DFT results

| compound | symmetry | case | functional | remark | result |
|---|---|---|---|---|---|
| La2Pd4Al3Si | P-4m2, no. 115 | +0.8% isotropic strain within the (100) plane | optB88-vdW | doubtful | average DOS within approximately ±0.2 eV of the Fermi level 0.634 states/eV per atom |
| bismuth monosulfide (BiS) | C2/m, no. 12 | - | HSE06+D3(BJ) | - | average DOS within approximately ±0.2 eV of the Fermi level 0.099 states/eV per atom |
| Heusler TiCo2Al | - | - | PBEsol | - | average DOS within approximately ±0.2 eV of the Fermi level 0.521 states/eV per atom; ⟨vF⟩ 2.958 10⁵ m/s; spin polarization near the Fermi level 51.70 %; Hill shear modulus 103.3 GPa; polycrystalline Young's modulus (Hill) 263.3 GPa; elastic constant C11 296.8 GPa |
| ZrMoS2Te2 | P-6m2 | on the lattice of TiMoS2Te2 | r²SCAN+rVV10 | - | average DOS within approximately ±0.2 eV of the Fermi level 0.726 states/eV per atom |
| CuTi4Al5 | P4/mmm, no. 123 | [001], [110] shear strain component = +2.25% | PBEsol | - | average DOS within approximately ±0.2 eV of the Fermi level 0.743 states/eV per atom; strain-induced change in total energy 2.841 meV/atom; shear stress τ 2.661 GPa |
| Ir3CuAl4 | P2/m, no. 10 | - | r2SCAN | - | average DOS within approximately ±0.2 eV of the Fermi level 0.323 states/eV per atom |
| W2Mo2CrC5 | Amm2, no. 38 | -4.5% isotropic strain within the (001) plane | LDA | - | average DOS within approximately ±0.2 eV of the Fermi level 0.204 states/eV per atom |
| Cr6GaGe | Pm-3, no. 200 | +2.4% isotropic strain within the (001) plane | r2SCAN | - | average DOS within approximately ±0.2 eV of the Fermi level 0.765 states/eV per atom; strain-induced change in total energy 19.56 meV/atom; half-trace of the in-plane stress tensor (compression negative) 10.60 GPa |